Computed values

| Formula | Case | Functional | Remark | Result |
|---|---|---|---|---|
| near-interface V_N, Si3N4 on the polar faces of GaN | N-face (000-1) GaN/a-Si3N4 interface 2, site 5.3 Å into the Si3N4, bonded to 3 Si | HISS | one site in one model; a metastable level in HSE06; includes a wider rearrangement of the stack; not converged with the cell's size; the same calculation in HSE06 missed its lab check | Fermi level position above the GaN VBM where the stable charge state changes between +3 and +2 2.35 eV |
| a Si dangling bond (backed by two Si and one O) with P in place of the Si near the interface of SiO2 on Si(001) | 1.3 Å into the Si from interface 1 | HSE06 | one site in one model; not checked against measurements | passivation reaction energy (negative if exothermic) exchanging atoms with black P and Si (Fermi level at mid-gap of Si) -0.47 eV |